Simulation summary

Task: estimate the r2SCAN result for an O atom (bonded to 1 In, 1 Ga and 2 Zn; 3.71 Å from the defect) at interstitial H (charge -1; as a hydroxyl; nearest metals Zn at 2.6 Å, In at 2.6 Å, In at 2.7 Å, Ga at 3.0 Å and In at 3.4 Å) in a-InGaZnO4 cooled at a rate of 270 × 10¹² K/s (remark: such values missed their lab check; a learned potential made the glass; metals trap two of the electrons, and in HSE06 such forms are almost never as stable as charge +1; the sign means little, as η is near 1).
Answer: ¹⁷O QCC (C_Q) -3.52 MHz and η (EFG) 0.98

Task: estimate the B3LYP-D4/C-PCM with 12 explicit outer waters result for aqueous [Ni(C4H2O4)(H2O)5] (octahedral, triplet, ligand bound by 1 carboxyl O; ligand, in any protonation state: maleate).
Answer: average Ni–O(carboxyl) bond length 2.059 Å, mean Ni–O(aqua) distance 2.105 Å, number of hydrogen bonds accepted from the solute by outer-shell water molecules 7 and number of H-bonds accepted from outer-shell waters 9

Task: estimate the ωB97M-V//ωB97X-D3(BJ) result for gaseous ReF4 (name: rhenium tetrafluoride) (remark: the doublet is spin-contaminated, so the true gap may differ much).
Answer: relative electronic energy of the doublet state (quartet = 0) 0.21 eV

Q: What does scalar-relativistic r²SCAN give for an isolated system of one neutral vanadium atom and one neutral rubidium atom (lowest-lying state found, rV(r)/(Z_1Z_2) in atomic units) (remark: not checked against measurements; r2SCAN's free V atom has a configuration that isn't the lowest in CCSD(T))?
A: The screening function Φ(R = 0.9 Å) is 0.0145, the screening function Φ(R = 1 Å) is 0.0104, the screening function Φ(R = 1.1 Å) is 0.00749, the screening function Φ(R = 1.2 Å) is 0.00539, the screening function Φ(R = 1.3 Å) is 0.00391 and the screening function Φ(R = 1.4 Å) is 0.00283.

Task: estimate the transition-state theory on ωB97M-V//PBE0-D3(BJ) result for the gas-phase reaction GaH3 → GaH + H2 (remark: not checked against measurements).
Answer: log10(k∞/s⁻¹) at 200 °C -12.6, log10(k∞/s⁻¹) at 300 °C -7.9 and log10(k∞/s⁻¹) at 400 °C -4.6

Q: What does r²SCAN ΔSCF on r²SCAN+rVV10 geometries give for a Hf atom (bonded to 4 Br, and to W of the surface) of intact adsorbed HfBr4 on bare W(110) (coverage 0.88 per nm²) (remark: not checked against measurements; at best metastable, as a reacted form is lower; less sure for a transition metal in a compound)?
A: The ΔBE(Hf 4f7/2) vs. Hf bonded to 4 Br in gas-phase HfBr4, after adding the work function Φ of the adsorbate-free surface is -3.63 eV, the initial-state Hf 4f7/2 binding energy shift (vs. Hf bound to 4 Br in gaseous HfBr4, work function of the adsorbate-free surface added) is -0.78 eV and the Hf 4f7/2 binding-energy shift due to final-state effects, relative to hafnium bonded to 4 bromine atoms in gaseous HfBr4, after adding the work function of the surface without adsorbates is -2.85 eV.

Task: estimate the PBEsol result for O-doped wurtzite AlN with O on 12.5% of anion sites and charge-compensating vacancies on 4.17% of cation sites (no external stress, supercell composition Al46N42O6, one polar domain) (remark: not checked against measurements).
Answer: C11 340 GPa, C12 123 GPa, C13 101 GPa, C33 320 GPa and C44 102 GPa

Task: estimate the r²SCAN-D4//ωB97X-D3(BJ) result for the dissociation of gaseous SnH(CF3) into SnH and CF3 (remark: not checked against measurements).
Answer: D_0 2.16 eV

Task: estimate the ωB97M-V//ωB97X-D3(BJ) result for gaseous BBr3(NCMe) (name: (acetonitrile)tribromoboron).
Answer: root-mean-square radius of the excess electron's orbital at the optimized anion geometry 1.7 Å

Task: estimate the HSE06 + one-dimensional multiphonon theory result for a vacancy of Ge in diamond-cubic Ge in Fd-3m (net spin 2 μB at charge -2 and 1 μB at charge -3) (remark: the spin is unsure; from an extrapolated curve; other routes probably dominate; such values missed their lab check badly, and real capture can be far faster).
Answer: direct multiphonon-emission cross section for conduction-band electron capture at 300 K, q = -2 4.2e-17 cm², direct multiphonon-emission cross section for conduction-band electron capture at 150 K, q = -2 7e-18 cm², direct multiphonon-emission cross section for conduction-band electron capture at 450 K, q = -2 7.8e-17 cm², nonradiative electron capture coefficient at 300 K, direct multiphonon emission, for a center initially in charge state -2 1.1e-09 cm³/s and apparent activation energy for thermally activated electron capture, from σ_n(T) near 300 K, capture at charge -2 0.05 eV

Task: estimate the r²SCAN+rVV10 result for a Si atom (bonded to 4 H) of intact adsorbed SiH4 on Mo(110), with half a layer of O in threefold hollows (2×1) (coverage 0.89 per nm²) (remark: at best metastable, as a reacted form is lower).
Answer: shortest Si–H bond length 1.47 Å, longest Si–H bond 1.55 Å and vertical offset Δz from the highest non-H atom of the pre-adsorption surface 2.1 Å

Q: What does rev-vdW-DF2//r²SCAN+rVV10 give for the reaction [C5H7O2]* + Zr(NMe2)4 → NMe2* + [C5H7O2]Zr(NMe2)3* (Zr(NMe2)4 = tetrakis(dimethylamido)zirconium) at a full inhibitor layer of acetylacetone (enol) (bound by Hacac → C5H7O2* + ½ H2; 2.7 per nm²), less one molecule per cell, on Cu (111), bare (1.48 nm² surface unit cell) (remark: not checked against measurements; a product has no bond to the surface, and might desorb)?
A: The E(adsorbed products) − E(separated reactants) is -1.81 eV.

Task: estimate the TASK on r²SCAN geometries result for Ge-substituted GaN (P63mc, Ga-site dopant fraction 1.39%, dopant density 6.1×10²⁰ cm⁻³) (regularly spaced neutral dopants, constrained to the pristine r2SCAN cell, no SO coupling) (remark: not checked against measurements).
Answer: height of the Fermi level above the conduction band bottom in the undoped crystal with the same free-electron density and a uniform neutralising background 0.947 eV

Q: What does binary-encounter-Bethe (BEB) theory on Hartree-Fock orbitals with an ωB97M-V threshold give for gaseous GaI2 (name: gallium diiodide) (remark: not checked against measurements)?
A: The Maxwell-averaged electron ionisation rate coefficient ⟨σv⟩ at T_e = 2 eV is 7.9e-16 m³/s, the Maxwell-averaged electron ionisation rate coefficient ⟨σv⟩ at T_e = 3 eV is 5.4e-15 m³/s, the Maxwell-averaged electron ionisation rate coefficient ⟨σv⟩ at T_e = 5 eV is 2.9e-14 m³/s and the Maxwell-averaged electron ionisation rate coefficient ⟨σv⟩ at T_e = 10 eV is 1.2e-13 m³/s.

Q: What does r²SCAN+rVV10 give for a vacuum-separated HfO2 (100) slab containing 6 cation planes and constructed from the nonpolar orthorhombic structure (space group Pbcn) (2 adsorbed H2O per face per 30 Å² surface unit cell, indices based on a 4.9 × 5.7 × 5.2 Å unit cell) (remark: not checked against measurements; sensitive to the arrangement of H)?
A: The magnitude of the vacuum-level step across the film is 0.00 eV and the ionization energy shift with respect to the bare film (referenced to the bulk band edge, average of both faces) is -0.57 eV.

Task: estimate the r2SCAN result for a Ga atom (bonded to 4 O; 3.40 Å from the defect) at an O vacancy (charge +2; the missing O was bonded to 2 In and 1 Zn; nearest metals In at 2.5 Å, In at 2.5 Å, Zn at 2.6 Å, Ga at 2.7 Å and Ga at 3.4 Å) in amorphous In-Ga-Zn-O (In:Ga:Zn = 2:1:1) (remark: such values missed their lab check; a learned potential made the glass).
Answer: C_Q(⁷¹Ga) 11.5 MHz and η (EFG) 0.11